Computed values

Q: What does r2SCAN give for orthorhombic O4Sc4Se3 [No. 38]?
A: The Sc 3d orbital occupancy per atom is 1.3, the Sc 3d-band center vs. VBM (occupied states) is -4.70 eV, the O 2p orbital occupancy per atom is 4.9, the O 2p-band center vs. VBM (occupied states) is -4.94 eV, the Se 4p orbital occupancy per atom is 4.5 and the Se 4p-band center vs. VBM (occupied states) is -3.32 eV.